[ωB97M-V//ωB97X-D3(BJ)] gaseous MnCp(CO)2(NH3)⁻, in loosely held pieces, anion of: amminedicarbonyl(cyclopentadienyl)manganese: ground-state spin multiplicity = 2
[ωB97M-V/SMD//B3LYP-D4] fourth intermediate in the aqueous cleavage of the Si-O bond of SiF3-OSn(OH)3 (a cluster model of a silicate of Sn) by F⁻, 3 further explicit waters, etchant at 1 mol/L, associative path; at this point: adduct: Si-O Wiberg bond order (bond to the leaving group) = 0.43, intrinsic atomic orbital charge on the central Si = 1.97 e, intrinsic atomic orbital charge on the leaving O = -0.84 e
[GGA-PBEsol] amorphous InGaZnO4 with 6.9 OH per nm², band of the rock of SiH2 bonded to two O (mixed with the skeletal bend at SiH2 bonded to two O; one mode per cell) at the reacting site after the step O-H* + O-SiH2(NHtBu)* → (O)2SiH2* + tBuNH2 (earlier: SiH2(NHtBu)2 binds at O-H and loses NHtBu as tBuNH2), 1.2 nm² cell (remark: such values missed their lab check in r2SCAN+rVV10; one small patch, and a learned potential made the glass; the product may have lower forms): harmonic wavenumber = 661 cm-1
[RPBE on r2SCAN+rVV10 geometries] shorted FeCAP made of (001)-oriented Pca21 Hf0.5Zr0.5O2 and Mo(110) electrodes, 8 cation planes thick, ordered alloy, bcc Mo strained to fit the film, abrupt single-domain model, polarization counted from cubic fluorite, with Zn in place of all the outermost cations and 1 O removed for each outermost cation at its top interface, at the top electrode (remark: the same calculation in r2SCAN+rVV10 missed its lab check; includes any change in the interface's bonding): change in the electron barrier on polarization switching (pointing away from the electrode minus toward it) = 0.65 eV
[r2SCAN meta-GGA] Sc-site Co at the Σ11 (113) symmetric grain boundary ([1-10] tilt axis) of L12-type Al3Sc, solute at its minimum-energy site, area per solute 1.11 nm²: shortest Co-Al distance from the solute = 2.42 Å, shortest Co-Sc distance from the solute = 3.08 Å, Bader charge of the Co solute = -2.05 e, Hirshfeld magnetic moment of the Co solute = 1.11 μB, Voronoi volume of the Co solute = 15.4 Å³
[rev-vdW-DF2] reaction HfCp2Cl2* → HfCp2Cl* + Cl* on Hf/N-terminated HfN(100) (remark: this method missed its lab check; the saddle has no imaginary mode on a rigid slab): activation barrier from the adsorbed reactant = 0.63 eV, energy of the transition state relative to the gas-phase reactant = -1.13 eV
[PBEsol on HSE06 geometries] sapphire (Al2O3), Hf incorporated on the Al sublattice complexed with Hf incorporated on the Al sublattice, charge +1, spin 1/2, about D3 symmetry, nucleus: Al with 6 O at 1.84 to 1.97 Å, 3.27 Å from the atom with the most spin, mean of 6 alike (remark: the isotropic part lacks core polarization): isotropic ²⁷Al hyperfine coupling a = 0.60 MHz, axial ²⁷Al hyperfine coupling b (A∥ = a + 2b) = 0.29 MHz
[r2SCAN meta-GGA] amorphous phase of In-Ga-Zn-O with 3:1:2 cation stoichiometry, O atom (bonded to 3 In and 1 Zn; 3.62 Å from the defect) at interstitial H (charge -1; as a hydroxyl; nearest metals Ga at 2.3 Å, In at 2.6 Å, In at 2.8 Å, In at 2.8 Å and Ga at 3.0 Å) (remark: such values missed their lab check; a learned potential made the glass; it may ionize in a larger cell; metals trap two of the electrons, and in HSE06 such forms are almost never as stable as charge +1; the sign means little, as η is near 1): quadrupole coupling C_Q of ¹⁷O = -1.19 MHz, field-gradient asymmetry η = 0.96
[r2SCAN meta-GGA] amorphous indium zinc oxide with an atomic In:Zn ratio of 1:3, O atom (bonded to 1 In and 3 Zn; 3.53 Å from the defect) at an O vacancy (charge 0; the missing O was bonded to 1 In and 3 Zn; nearest metals Zn at 1.5 Å, Zn at 1.5 Å, In at 2.1 Å, Zn at 2.5 Å and Zn at 3.0 Å) (remark: such values missed their lab check; a learned potential made the glass; it may ionize in a larger cell): quadrupole coupling C_Q of ¹⁷O = 3.84 MHz, field-gradient asymmetry η = 0.58
[r2SCAN+rVV10] TaN(100) (cubic, clean, distorted), Mo atom (in ClMoO2; bonded to 2 O and Cl, and to N and Ta of the surface) of the adsorbed product of the step MoO2Cl2 → MoO2Cl* + Cl*, θ = 0.65 nm⁻² (remark: the thin slab distorts; the surface is metastable, as it has a lower form; the program warned about the relaxation's electronic state; the product may have lower forms): shortest bond length Mo-O = 1.93 Å, longest bond length Mo-O = 1.95 Å, bond length Mo-Cl = 2.27 Å, bond length Mo-N (to the surface) = 2.26 Å, bond length Mo-Ta (to the surface) = 2.50 Å, height above the adsorbate-free surface's top heavy atom = 1.5 Å
[rev-vdW-DF2] TiBr4 adsorbed on Al-terminated γ-TiAl(110) precovered with 17.5 Al per nm², in-plane cell area 1.37 nm² (remark: this method missed its lab check on clean surfaces): adsorption energy (negative if bound) = -1.70 eV, change in adsorption energy from the clean surface (positive if weaker) = 0.69 eV
[HSE06 hybrid DFT] 2H-AlN, Ti incorporated on the Al sublattice complexed with Si incorporated on the Al sublattice, charge -1, spin 3/2, about C1 symmetry, nucleus: Al with 4 N at 1.82 to 1.91 Å, 3.32 Å from the atom with the most spin (remark: the isotropic part lacks core polarization): isotropic ²⁷Al hyperfine coupling a = 9.17 MHz, axial ²⁷Al hyperfine coupling b (A∥ = a + 2b) = 0.43 MHz
[GGA-PBEsol] polar o-phase of Hf0.5Zr0.5O2 (Pca2₁), (101) film, -1% biaxial strain, Hf16Zr16O64 SQS cell, homogeneous polarization switching with polar and spacer layers interchanged (remark: not checked against measurements): switching barrier = 58.5 meV per formula unit, spontaneous polarization (half the charge switched along c) = 56.7 μC/cm²
[transition-state theory on r2SCAN+rVV10 with PBEsol's prefactor] isolated Ni adatom at the A step of stepped Rh(111) (square microfacet) (remark: this method missed its lab check on barriers; the slab's magnetism may be an artefact): rate per path of hopping on the terrace (25 °C) = 1.6e+09 s⁻¹, rate per path of hopping on the terrace (100 °C) = 7e+09 s⁻¹, rate per path of hopping on the terrace (250 °C) = 3.8e+10 s⁻¹, rate per path of hopping on the terrace (400 °C) = 9.7e+10 s⁻¹
[r2SCAN on HSE06 geometries] 4H-SiC in P63mc, H interstitial defect complexed with vanadium incorporated on the Si sublattice, 4H stacking, Q = -2 e, electron spin 1, quasi-cubic (k) Si position, symmetry ≈ Cs: net spin on all the C atoms = 0.04 electrons, net spin on all the H atoms = 0.06 electrons, net spin on all the Si atoms = 0.14 electrons, net spin on all the V atoms = 1.76 electrons
[r2SCAN+rVV10] short-circuited metal-insulator-metal stack (metal: Mo(110), insulator: wurtzite Al0.67Sc0.33N(0001)), 8 cation planes thick, ordered alloy with zigzag chains of the rarer cation, bcc Mo strained to fit the film, abrupt single-domain model, with Pt in place of the metal of the electrode's first plane at its top interface, polarized away from the top interface, at the interface that the polarization points away from (remark: not checked against measurements; an electrode reconstructed): areal density of contacts from the film's Sc to the electrode's Pt = 10.9 per nm², shortest length of contacts from the film's Sc to the electrode's Pt = 2.76 Å, mean length of contacts from the film's Sc to the electrode's Pt = 3.15 Å
[ωB97X-D3(BJ)] gas-phase oxygen transfer Rh(acac) + N2O → RhO(acac) + N2, acac: acetylacetonate (remark: a ground state's spin is unsure): zero-point contribution to the activation enthalpy (from separated reactants, triplet path) = -1.6 kJ/mol
[rev-vdW-DF2] the reaction CH3OH* → CH2OH* + H* on Ir(211) precovered with 1.6 (Cp) per nm², 1.82 nm² cell: C-H distance in the transition state (breaking bond) = 1.44 Å, magnitude of the transition state's imaginary frequency (rigid slab) = 686 cm-1, net Bader charge on the adsorbate in the transition state = 0.02 e, zero-point correction to the forward barrier = -0.14 eV
[r2SCAN with HSE06 band edges + a hydrogenic model with r2SCAN's band mass] InAl3P4 in P-43m, Si on Al's site, an ordered alloy (remark: the host's gap may be too narrow; this method missed its lab check): transition level above valence band (+1/0) = 2.32 eV, transition level below conduction band (+1/0) = 0.08 eV
[LAK on r2SCAN geometries] amorphous In-Ga-Zn oxide (In:Ga:Zn = 1:3:6), O atom (bonded to 1 In, 1 Ga and 2 Zn; 3.35 Å from the defect) at an O vacancy with one H 2.4 Å away (charge -1; as H on metal; the missing O was bonded to 2 In, 1 Ga and 1 Zn; the metals nearest to the vacant site are In at 1.7 Å, Ga at 1.9 Å, Zn at 2.3 Å, In at 2.6 Å and Zn at 3.4 Å) (remark: such values missed their lab check; a learned potential made the glass; it may ionize in a larger cell; metals trap two of the electrons, and in HSE06 such forms are almost never as stable as charge +1; the sign means little, as η is near 1): quadrupole coupling C_Q of ¹⁷O = -1.77 MHz
[DD-PBE0 on HSE06 geometries] HfZrO4 in Pc, H interstitial defect complexed with Sc incorporated on the Hf sublattice, polar orthorhombic phase, Hf and Zr in alternate (001) planes, charge +1, spin 1/2, about C1 symmetry, nucleus: Hf with 7 O at 2.02 to 2.26 Å, 2.26 Å from the atom with the most spin: net spin on the atom (in its Voronoi cell) = -0.012 electrons
[transition-state theory on r2SCAN+rVV10] F-covered α-quartz SiO2(0001) at 9.7 F nm⁻², etch step (*O)SiF3 + Cl2(g) → *OCl + SiClF3(g) (Cl2 breaking the last Si-O back bond; once the site has reacted with 1 HF), surface area of 1.44 nm² per cell (remark: this method missed its lab check on barriers; a lower path may exist): log10 of the rate of crossing the barrier in s⁻¹ (from the gas at 1 Torr, per free site, 25 °C) = -41.3, log10 of the rate of crossing the barrier in s⁻¹ (from the gas at 1 Torr, per free site, 250 °C) = -22.7, log10 of the rate of crossing the barrier in s⁻¹ (from the gas at 1 Torr, per free site, 600 °C) = -12.7, log10 of the rate constant of crossing the barrier in s⁻¹ (from the adsorbed state, 25 °C) = -35.3, log10 of the rate constant of crossing the barrier in s⁻¹ (from the adsorbed state, 250 °C) = -15.3, log10 of the rate constant of crossing the barrier in s⁻¹ (from the adsorbed state, 600 °C) = -4.7
[r2SCAN-D4/SMD//B3LYP-D4] Si-O bond breaking by H2O, with assistance from H3PO4, in the water-solvated Si(OSiH3)(OH)2-OH cluster model of SiO2, 3 added explicit waters, c(etchant) = 1 mol/L, along the associative path (remark: this method missed its lab check): Gibbs energy barrier at 25 °C (largest rise from the reactants or any minimum reached first) = 71.5 kJ/mol, log10 of the Eyring rate per bond in s⁻¹ (25 °C, 1 mol/L of etchant) = 0.3
[PBE0-D3(BJ) on r2SCAN+rVV10 geometries] Si30C10O55H30 supercell representing OSG (SiCOH) with 1 terminal methyl per 3 Si, reaction Si-O + H2S → Si-SH + H-O of one molecule with one Si-O bond, representative scissile bond of 1.62 Å, attacked Si center 4-fold coordinated by O, departing O 2-fold by Si with a bond angle of 137° (remark: the glass is a bond-switching model; the attacked bond doesn't fully break): calculated gap of the cell at Γ (at the transition state) = 6.44 eV, calculated gap of the cell at Γ (in the product) = 6.25 eV
[r2SCAN-D4/SMD//B3LYP-D4] aqueous cleavage of the Si-As bond of SiF3-AsH2 (a cluster model of arsenic-doped silicon) by F⁻, 3 added explicit waters, c(etchant) = 1 mol/L, along the associative path (remark: this method missed its lab check; no saddle was found, so a constrained structure stands in for it): Gibbs energy of the first transition state relative to the separated reactants (Si-F forms, 25 °C) = 29.2 kJ/mol
[r2SCAN molecular dynamics] initially clean Cu(110) surface with Cl at a coverage of 16.7 × 10¹⁴ cm⁻², recoil ejection of Cl from the surface, Cl atom 2.61 Å below the topmost atom, with 2 Cl-Cu bonds to the surface, recoil along the outward surface normal, 0.72 nm² cell, 0 K (remark: this method missed its lab check on differences between elements' cohesive energies; the fragment may still share charge with the slab where its flight was stopped; it probably has to squeeze past another atom): threshold recoil energy = 5.57 eV, ratio of the threshold recoil energy to the frozen-atom removal energy = 1.24
[ωB97M-V/SMD//B3LYP-D4] Si(CH3)(OH)2–CH3 + HF2⁻(aq) (Si–C cleavage, low-k SiCOH cluster model), 3 added explicit waters, c(etchant) = 1 mol/L, along the associative path (remark: this method missed its lab check): Gibbs energy of the reactant complex relative to the separated reactants (25 °C) = 15.9 kJ/mol, Gibbs energy of the first transition state relative to the separated reactants (Si-F forms, 25 °C) = 64.6 kJ/mol, Gibbs energy of the intermediate relative to the separated reactants (adduct, 25 °C) = 62.0 kJ/mol, Gibbs energy of the second transition state relative to the separated reactants (Si-C breaks and H transfer, 25 °C) = 151.8 kJ/mol, Gibbs energy of the product complex relative to the separated reactants (25 °C) = -91.3 kJ/mol
[r2SCAN meta-GGA] cubic diamond (C), vanadium interstitial defect, at the global minimum of its migration energy profile (remark: this method missed its lab check): lowest principal value of the elastic dipole (positive if it expands the crystal) (charge +1, Fermi level at the valence band top) = 20.3 eV, middle principal value of the elastic dipole (positive if it expands the crystal) (charge +1, Fermi level at the valence band top) = 20.3 eV, highest principal value of the elastic dipole (positive if it expands the crystal) (charge +1, Fermi level at the valence band top) = 116.3 eV
[r2SCAN+rVV10//rev-vdW-DF2] CH3CH2OH on Ru(0001) precovered with C7H11 (2,4-dimethylpentadienyl) at 1.3 per nm², 1.59 nm² cell, dmpd: 2,4-dimethylpentadienyl (remark: the same calculation in rev-vdW-DF2 missed its lab check on clean surfaces; the clean surface's cell may differ in width): change in adsorption energy from the clean surface (positive if weaker) = 0.15 eV
[RPBE] F transport along the symmetric Σ13 (510)[001] tilt grain boundary in bcc Mo (remark: the same calculation in r2SCAN missed its lab check): activation energy including any defect formation (along [001]) = 0.54 eV, activation energy including any defect formation (along [1-50]) = 2.75 eV, activation energy in the easiest direction minus the bulk's = -0.17 eV, activation energy in the easiest direction minus the bulk's, plus the segregation energy = -2.88 eV
[HSE06 on r2SCAN+rVV10 geometries] Pca2₁ Hf0.5Zr0.5O2:C (1.56% anion-site substitution, 1.56% of O sites vacant for charge compensation), σ = 0, one Hf16Zr16CO62 SQS supercell, coherent polarization reversal with polar/spacer layer exchange: calculated band gap (at the transition state) = 3.78 eV
[rev-vdW-DF2] reaction ZrHCpCl2* → ZrCpCl2* + H* on Al-terminated D023-ZrAl3(110) (remark: this method puts whole depositions too far uphill): reaction energy (each species adsorbed separately) = 0.18 eV